## MgMoN<sub>2</sub> (space group P6<sub>3</sub>/mmc), N-site vacancy
HSE06 hybrid DFT results
charge-state transition level (0/1+) referenced to the VBM: 0.20 eV
charge-state transition level (0/1+) under the CBM: 1.04 eV
charge-state transition level (1-/0) referenced to the VBM: 0.56 eV
charge-state transition level (1-/0) under the CBM: 0.68 eV

## hexagonal lanthanum sesquioxide, N-for-O substitution neighboring an Y-for-La substitution
PBE0 results
complex binding energy (energy cost of separating the pair) for N<sub>O</sub> (q = 0) + Y<sub>La</sub> (q = 0) -> (N<sub>O</sub>–Y<sub>La</sub>) (q = 0): 0.05 eV
complex binding energy (energy cost of separating the pair) for N<sub>O</sub> (q = -1) + Y<sub>La</sub> (q = 0) -> (N<sub>O</sub>–Y<sub>La</sub>) (q = -1): 0.00 eV

## BiCdS<sub>2</sub>Br (space group C2/m), Cd on the Bi site
r2SCAN with HSE06 band edges results
full width at half maximum of the emission band at 300 K for electron capture at charge 0: 0.49 eV

## LaNiIn4 (space group Cmcm), (100) surface, ending in LaNiIn4 over LaNiIn4
r2SCAN meta-GGA results
directionally averaged tensile surface stress: 1.7 N/m

## Ag<sub>2</sub>GaBS<sub>4</sub> (space group I-4), hole self-trapping
r2SCAN meta-GGA results
remark: no self-trapped carrier was found
trapping energy: 0.00 eV

## tetragonal monostrontium ruthenate (space group I4/mcm), isolated W impurity
r2SCAN meta-GGA results
remark: it replaces Ru; with a chemical potential of -1.12 eV for the replaced atom
enthalpy of dissolution of the solute from its elemental form: -5.65 eV

## InGaZnO<sub>4</sub> (indium gallium zinc oxide) (space group P2/m), O-site vacancy neighboring an O-site vacancy, compositionally ordered alloy
HSE06 hybrid DFT results
remark: v_O–v_O(+4) may not be converged
charge-state transition level (2+/4+) referenced to the VBM: 1.83 eV
charge-state transition level (2+/4+) under the CBM: 1.15 eV

## Sb1.875Y0.125S3 (space group Pnma), random alloy
r2SCAN+rVV10 results
atomic volume: 24.4 Å³/atom

## CaBi4O9 (space group P2/c)
r2SCAN meta-GGA results
atomic volume: 14.7 Å³/atom

## ZrSiO4 (space group I41/amd), vacancy of O next to a vacancy of Si
HSE06 hybrid DFT results
remark: v_O–v_Si can rearrange into a lower defect
charge-state transition level (3-/2-) referenced to the VBM: 5.76 eV
charge-state transition level (3-/2-) under the CBM: 0.69 eV

## AgAuCl<sub>4</sub> (silver tetrachloroaurate) (space group C2/c), (112) slab, top layer Cl, then Cl
r2SCAN+rVV10 results
calculated E<sub>g</sub>(surface): 0.71 eV

## YScN<sub>2</sub> (space group P4/mmm), (100) slab, top layer half a layer of YN, then ScN
r2SCAN meta-GGA results
directionally averaged tensile surface stress: 0.6 N/m

## YAP (yttrium monoaluminate), Al on the Y site
DD-RSH-CAM results
charge-state transition level (1+/2+) referenced to the VBM: 1.74 eV
charge-state transition level (1+/2+) under the CBM: 7.20 eV
charge-state transition level (0/1+) referenced to the VBM: 1.86 eV
charge-state transition level (0/1+) under the CBM: 7.08 eV
charge-state transition level (2-/0) referenced to the VBM: 7.05 eV
charge-state transition level (2-/0) under the CBM: 1.89 eV

## monoclinic Dy2CuB8O16 (space group P21/c, No. 14)
r2SCAN meta-GGA results
remark: 4f levels left out
E<sub>hull</sub>: 23 meV/atom
mass per unit volume: 4.59 g/cm3
non-4f contribution to the total magnetic moment: 1 μB per formula unit

## KIO4 (space group I41/a), Sr on K's site, in equilibrium with the phases into which the crystal would decompose
r2SCAN with HSE06 band edges results
remark: further charges may be stable
formation energy in the +1 charge state with the Fermi level at the valence band maximum: -2.72 eV

## Sc<sub>4</sub>Cu<sub>3</sub>Ag (space group P4/mmm), (100) slab, top layer Ag (out of Cu<sub>3</sub>Ag), then 4 Sc and, on the other side, top layer 3 Cu (out of Cu<sub>3</sub>Ag), then 4 Sc
r2SCAN meta-GGA results
surface energy averaged over both terminations: 1.65 J m-2
mean direction-averaged surface stress (tensile positive): 1.2 N/m

## Nb (columbium), isolated Ru impurity
r2SCAN meta-GGA results
remark: it replaces Nb
enthalpy of dissolution of the solute from its elemental form: -1.08 eV
enthalpy of dissolution per solute atom at saturation: 0.09 eV
volume difference relative to the pure host: -5.7 Å³ per solute atom
binding energy E<sub>b</sub> of the most strongly bound adjacent solute–vacancy pair: 0.28 eV

## Sr<sub>3</sub>As<sub>4</sub> (space group Fdd2), Sr-site vacancy, lattice site 8a (0 0 0), growth environment most favourable for its incorporation
r2SCAN+rVV10 with HSE06 band edges results
formation energy with the Fermi level at midgap: 1.99 eV

## Mg<sub>2</sub>CdS<sub>3</sub> (space group Fdd2), Mg<sub>i</sub> diffusion, ion charge: 2, path: the easiest that leads in all three directions
r2SCAN on a learned potential's paths results
migration barrier E<sub>m</sub> for 3D percolation: 1.03 eV

## RuAl<sub>6</sub> (space group Cmcm), (001) slab, top layer half a layer of Al, then Al
r2SCAN meta-GGA results
outward displacement of the outermost Al atoms relative to the slab centre: 0.01 Å

## SrZr(PO<sub>4</sub>)<sub>2</sub> (space group P-1), Cl-for-O substitution, Wyckoff position 2i (0.31, 0.9, 0.58), at the chemical potential limit that most favours the defect
r2SCAN with HSE06 band edges results
formation energy in the +1 charge state with the Fermi level at the valence band maximum: -1.31 eV
formation energy in the 0 charge state with the Fermi level at the valence band maximum: 3.74 eV
formation energy in the -1 charge state with the Fermi level at the valence band maximum: 7.38 eV

## Ba<sub>2</sub>Ru<sub>7</sub>O<sub>18</sub> (space group P-1), (010) slab, top layer half a layer of RuO<sub>2</sub>, then O, from the bulk band edges
r2SCAN meta-GGA results
EA: 5.37 eV

## BaSr2F6 (space group I4/mmm), interstitial F
r2SCAN with HSE06 band edges results
remark: further charges may be stable
number of unpaired spins in charge state 0: 1
number of unpaired spins in charge state -1: 0.00

## strontium vanadate fluorapatite (Sr<sub>5</sub>V<sub>3</sub>O<sub>12</sub>F), Cl-for-O substitution, 12i Wyckoff site with reduced coordinates (0.09, 0.34, 0.57)
r2SCAN with HSE06 band edges results
remark: further charges may be stable
photoluminescence linewidth at 300 K for recombination of a valence-band hole with the defect in charge state 0: 0.71 eV

## beta-BiFeO3 (space group Pnma), (100) surface, ending in 2 O over Bi
r2SCAN+U results
site-projected magnetic moment of the outermost Fe atoms: 3.78 μB

## GaN (gallium mononitride), Be-for-Ga substitution neighboring a Cd-for-Ga substitution
HSE06 hybrid DFT results
remark: the host may rearrange around Be_Ga–Cd_Ga(+1)
complex binding energy (energy cost of separating the pair) for Be<sub>Ga</sub> (q = 0) + Cd<sub>Ga</sub> (q = +1) -> (Be<sub>Ga</sub>–Cd<sub>Ga</sub>) (q = +1): 0.88 eV

## Sr2CoTaO6 (space group Fm-3m), interstitial O
r2SCAN with HSE06 band edges results
remark: further charges may be stable
charge-state transition level (1-/0) referenced to the VBM: 2.99 eV
charge-state transition level (1-/0) under the CBM: 0.99 eV
charge-state transition level (2-/1-) referenced to the VBM: 3.21 eV
charge-state transition level (2-/1-) under the CBM: 0.77 eV

## monoclinic HfO2 (space group P21/c), interstitial N next to interstitial N
HSE06 hybrid DFT results
metastable charge-state transition level (1+/2+) referenced to the VBM: 2.54 eV
metastable charge-state transition level (1+/2+) under the CBM: 3.14 eV
metastable charge-state transition level (0/1+) referenced to the VBM: 1.26 eV
metastable charge-state transition level (0/1+) under the CBM: 4.43 eV
metastable charge-state transition level (3-/2-) referenced to the VBM: 4.24 eV
metastable charge-state transition level (3-/2-) under the CBM: 1.44 eV

## TlF<sub>3</sub> (thallic fluoride) (space group Pnma), (031) slab, top layer Tl, then 2 F, from the bulk band edges
r2SCAN meta-GGA results
ionization potential: 9.36 eV

## Ba<sub>2</sub>Si (dibarium silicide) (space group Pnma), B-for-Si substitution
r2SCAN with HSE06 band edges results
remark: further charges may be stable
number of unpaired spins in charge state +2: 1

## Na2Ta4O11 (space group R-3c), Na on Ta's site, site 6b at 0 0 0
r2SCAN with HSE06 band edges results
remark: further charges may be stable
number of unpaired spins in charge state 0: 0.00
number of unpaired spins in charge state -1: 1
number of unpaired spins in charge state -4: 0.00

## Ti2Bi (space group I4/mmm), (103) surface, ending in half a plane of Ti over Ti and Bi
r2SCAN meta-GGA results
E<sub>vac</sub> − E<sub>F</sub>: 3.47 eV